| crystal | symmetry | case | functional | lowest direct r2SCAN+G0W0 bandgap [eV] | offset of the smallest direct gap above the band gap in G0W0 starting from r2SCAN [eV] | experiment |
|---|---|---|---|---|---|---|
| wolframite-type ScTaO4 | P2/c | - | G₀W₀@r2SCAN | 6.29 | 0.00 | - |
| scandium aluminate perovskite | - | - | G₀W₀@r2SCAN | 7.82 | 0.15 | - |
| Cd2SiS4 | I-42m | start: r²SCAN | G₀W₀@r2SCAN | 4.10 | 0.45 | - |
| KYS2 | R-3m | - | G₀W₀@r2SCAN | 4.91 | 0.79 | - |
| PtTiO4 | Cmmm | - | G₀W₀@r2SCAN | 1.22 | 0.00 | - |
| HgGaBSe4 | Pc | - | G₀W₀@r2SCAN | 2.39 | 0.00 | - |
| fluorite-type mercuric fluoride | - | start: r²SCAN | G₀W₀@r2SCAN | 3.72 | 0.08 | - |
| Tl2Hg3S4 | C2/c | start: r²SCAN | G₀W₀@r2SCAN | 2.56 | 0.08 | - |
| InGa3SeS3 | P3m1 | start: r²SCAN | G₀W₀@r2SCAN | 2.18 | 0.00 | - |
| defect chalcopyrite zinc gallium telluride | - | - | G₀W₀@r2SCAN | 2.23 | 0.15 | band gap = 1.35 eV (defect chalcopyrite, 298 K) |
| LiIn2PS2 | I-4m2 | start: r²SCAN | G₀W₀@r2SCAN | 2.48 | 0.00 | - |
| Ca4YO(BO3)3 | Cm | - | G₀W₀@r2SCAN | 7.37 | 0.00 | - |